Calculated properties

r2SCAN+rVV10 gives triclinic CsRbKSnBS₅ (space group No. 2) a G-modulus of 9 GPa and a Young's modulus (Y) of 24 GPa. the study of adsorption in BEEF-vdW (on RPBE's structures) gives the (001) surface of tetragonal Ti₄WC₅ (space group No. 87) (slab: large) a σ_BEEF-vdW(ΔE_ads(H)) of 0.10 eV. r2SCAN+rVV10 predicts that Ca3Zn2As2Se2 (space group R-3m) has a theoretical band-gap energy of 1.21 eV. r2SCAN+U+rVV10 predicts that monoclinic manganese(II) hexafluoroarsenate (Mn(AsF₆)₂) (space group No. 4) (remark: the magnetic order is undecided) has a net spin moment of 0.33 μ_B/atom. r2SCAN+rVV10 predicts that Ti6Ga2C3Bi2 (space group P-3m1) has a theoretical band-gap energy of 0.00 eV. r2SCAN meta-GGA gives the (112̄0) surface of rhombohedral Na₉Ag₃BiNb₃O₁₆ (space group No. 160) an E_surf of 0.87 J m⁻². r2SCAN+U+rVV10 gives MnTa2F12 (space group R-3) a compression modulus of 21 GPa. r2SCAN meta-GGA gives the (0001) surface of rhombohedral Sc₄ZrN₄ (space group No. 166) an E_surf of 1.63 J m⁻².